Calculated properties

TlHgCrF6 [P312] by r2SCAN+U → energy above hull 35 meV/atom, density 5.86 g/cm³, formation energy with spin-orbit coupling -2.296 eV/atom